DFT results

crystal, symmetry, method, remark, result
Ca2InSbO6, P21/c, r²SCAN, -, ΔE_f -2.44 eV/atom
alpha-arsenic, -, rev-vdW-DF2, -, net magnetic moment μ 0.00 μ_B/atom
O7 Ta2 Th1(110) surface, "Imma, No. 74", r²SCAN+rVV10, may be polar, surface energy σ 2.28 J/m²
Ag1 In2 P1 Se2(001) surface, "I-4m2, No. 119", r²SCAN+rVV10, -, E_vac − E_VBM 5.32 eV
chalcopyrite BeSnAs2, I-42d, HSE06+D3, -, net magnetic moment μ 0.00 μ_B/atom
Cu2 Te4 W1, "I-42m, No. 121", r²SCAN+rVV10, -, ΔE_f -0.06 eV/atom
Nb2 O6 Ra1, "C222_1, No. 20", r²SCAN, -, "r2SCAN phonon thermal conductivity in the a direction at 300 K from Boltzmann transport theory 2.38 W m⁻¹ K⁻¹; lattice contribution to the thermal conductivity along b at 300 K (Boltzmann transport, r2SCAN meta-GGA) 1.79 W m⁻¹ K⁻¹; κ_L along c at 300 K (r2SCAN-BTE) 1.80 W m⁻¹ K⁻¹; κ-weighted median phonon MFP (r2SCAN, BTE, 300 K) 16.1 nm; lattice contribution to the thermal conductivity at 300 K (directional average, single isotope per element, r2SCAN + BTE) 1.99 W m⁻¹ K⁻¹; four-phonon scattering fraction for heat-carrying modes at 300 K from the Boltzmann transport equation with r2SCAN 7.7 %"
dysprosium aluminate, "Pnma, No. 62", HSE, 4f levels left out, computed E_gap 7.46 eV
MgZn4Te5, P3m1, r²SCAN+rVV10, -, r2SCAN Boltzmann-transport lattice thermal conductivity κ_l along the best-conducting direction at 300 K 12.42 W m⁻¹ K⁻¹
La2Pd21P6, Fm-3m, "phonons alone in r²SCAN, at 300 K", -, "electron mean free path λ at 300 K (r2SCAN, with any SOC correction) 5.7 nm; electron-phonon resistivity ρ_e-ph at T = 300 K 60.47 μΩ-cm"
Sc3Ru2Au, P-3m1, r²SCAN, -, ΔE_f -0.71 eV/atom
Co1 Ho1 Sn1, "Pnma, No. 62", "r²SCAN, from the optical spectrum", -, free-carrier plasma frequency ω_p 1.64 eV
Se4 Sn1 Zr1, "Imm2, No. 44", "derived from AMSET without the carriers' screening of phonons (r²SCAN's bands fitted to HSE06's, with spin-orbit coupling), and from the phonons' Boltzmann equation (r²SCAN+rVV10)", -, "ZT_max (n-type, T = 900 K, κ_ph scaled from 300 K) 1.405"
Hf2 Pd1 Sb3(001) surface, "P-4m2, No. 115", GGA-PBEsol, -, surface energy σ 0.88 J/m²
In2 N1 Sr6, "Fm-3m, No. 225", r²SCAN, -, shear modulus μ 17 GPa; Young modulus 41 GPa
Mg2ZnTe3, Cc, r²SCAN+rVV10, -, volumetric mass density 4.35 g/cm^3; energy relative to the most stable decomposition products 14 meV atom⁻¹; atomization energy per atom 2.97 eV/atom